Crystal & System & Theory & Remark & Result \\
\hline
P4₂/mnm TaO₂ (100)/P2/c InTaO₄ (010) & - & r2SCAN+rVV10 with HSE06 band edges & this method failed a lab check: a barrier's change between two metals on one substrate & n-type barrier height 0.60 eV; p-type barrier height 4.76 eV \\
AlN (0001) with an YRh₅ overlayer & - & r2SCAN with HSE06 band edges & this method failed its lab check & n-type barrier height 3.02 eV; p-type barrier height 2.58 eV \\
GaN covered by Sc₀.₇Ga₀.₃O₁.₅ & - & r2SCAN with hybrid band edges & a learned potential made the glass; this method failed a lab check: barrier for electrons & conduction-band edge of Sc₀.₇Ga₀.₃O₁.₅ above that of GaN 1.476 eV \\
R-3m Bi(0001) on F-43m AlAs(110) & - & r2SCAN+rVV10 & - & minimum atom–atom distance between film and substrate 2.93 Å; interface dipole -0.53 eV \\
P6₃/mmc Ta₄AlC₃ (0001)/Cmce LaOS (110) & - & r2SCAN+rVV10 with HSE06 band edges & this method failed a lab check: a barrier's change between two metals on one substrate & n-type barrier height 2.54 eV; p-type barrier height -0.02 eV \\
P2₁/m HfSe₃ (001) on Fd-3m Si (110) & - & r2SCAN+rVV10 with HSE06 band edges & - & valence-band edge of HfSe₃ above that of Si -0.22 eV; conduction-band edge of HfSe₃ above that of Si -0.51 eV \\
Nb6C5 on ZnS(110) & - & r2SCAN & - & interfacial energy 0.85 J/m^2 \\
In₂AsP (110) with a Hf₂Ga₃ overlayer & - & r2SCAN with HSE06 band edges & this method failed its lab check & n-type barrier height -0.05 eV; p-type barrier height 0.81 eV \\
P4/nmm ZrS (001)/P-31m Li₂ZrF₆ (20-21) interface & - & r2SCAN+rVV10 & this method failed a lab check: work of separation & work of separation (WoS) 0.32 J/m^2 \\
In0.8125Al0.125Ga0.0625As/In0.75Ga0.25As on In0.9375Ga0.0625P(001) & - & HSE06 + spin-orbit coupling & - & conduction-band edge of In₀.₇₅Ga₀.₂₅As above that of In₀.₈₁₂₅Al₀.₁₂₅Ga₀.₀₆₂₅As -0.138 eV; valence-band edge of In₀.₈₁₂₅Al₀.₁₂₅Ga₀.₀₆₂₅As above that of In₀.₇₅Ga₀.₂₅As -0.049 eV; calculated Eg(In₀.₈₁₂₅Al₀.₁₂₅Ga₀.₀₆₂₅As) 0.640 eV; calculated Eg(In₀.₇₅Ga₀.₂₅As) 0.453 eV \\
C2/m NbAs₂ (10-1)/Fm-3m SnTe (100) interface & - & r2SCAN+rVV10 & - & minimum atom–atom distance between film and substrate 2.78 Å; interface dipole 0.57 eV \\
MgS0.75Te0.25/Hg0.25Zn0.75Se on InP(001) & - & HSE06 + spin-orbit coupling & - & conduction-band edge of Hg₀.₂₅Zn₀.₇₅Se above that of MgS₀.₇₅Te₀.₂₅ -1.236 eV; valence-band edge of MgS₀.₇₅Te₀.₂₅ above that of Hg₀.₂₅Zn₀.₇₅Se -0.482 eV; calculated Eg(MgS₀.₇₅Te₀.₂₅) 3.087 eV; calculated Eg(Hg₀.₂₅Zn₀.₇₅Se) 1.369 eV \\
I4/mmm Ca₄As₂O (001) on I-43d Bi₄Ge₃O₁₂ (100) & - & r2SCAN+rVV10 with HSE06 band edges & - & valence-band edge of Ca₄As₂O above that of Bi₄Ge₃O₁₂ 2.61 eV \\
I-42d MgGeP₂ (001) on I-42d CdGeAs₂ (100) & - & r2SCAN+rVV10 with HSE06 band edges & not checked against measurements & valence-band edge of MgGeP₂ above that of CdGeAs₂ -0.76 eV; conduction-band edge of MgGeP₂ above that of CdGeAs₂ 0.87 eV \\
CaSi on Si(001) & - & r2SCAN & - & interfacial energy 0.58 J/m^2 \\
Si→P substitution at the NiSi₂/Si(111) interface (type B) & 1.95 × 10¹⁴ atoms per square centimeter & r2SCAN & a lone dopant may differ; an idealized interface; this method failed its lab check & interfacial segregation energy (Si bulk reference) -0.50 eV; impurity segregation energy (interface minus bulk NiSi₂) -0.85 eV; dopant energy difference (NiSi₂ interior minus Si interior) 0.36 eV; n-SBH shift relative to the undoped interface -0.58 eV \\